## As₂O₅Te in C2/c
r2SCAN meta-GGA results
calculated energy gap: 3.29 eV

## GaCrSiO₅ in Pnnm
HSE06 hybrid DFT results
calculated energy gap: 4.78 eV

## La₂O₂Te in I4/mmm
DD-r2SCANH with spin-orbit coupling results
calculated energy gap: 3.11 eV

## BaYSnP₃ in Cmcm
HSE06 hybrid DFT results
calculated energy gap: 0.66 eV

## LiCuZnAl2Se2S3 in C2221
HSE06 hybrid DFT results
calculated energy gap: 3.21 eV

## half-Heusler MnNiSb
r2SCAN meta-GGA results
calculated energy gap: 0.00 eV
experimental value: band gap 0 eV (C1_b half-Heusler, metallic, no gap)

## Zn2O(CN2) in P-4m2
HSE06 hybrid DFT results
calculated energy gap: 3.59 eV

## AlRhF6 in R-3
HSE06 hybrid DFT results
calculated energy gap: 4.38 eV